Calculated properties

C at the Σ3 (111)[1$\bar{1}$0] symmetric tilt grain boundary in bcc W, at interstitial sites, 1.44 atoms nm⁻² of solute by r2SCAN + Landauer transport (remark: this method missed its lab check on pure metals' clean boundaries; may not be converged) → specific resistance added to the clean boundary's -0.11 fΩ m², specific resistance 1.36 fΩ m², mean electron reflection probability 53.5 %, Landauer conductance per area 0.3930 ×10¹⁵ S/m²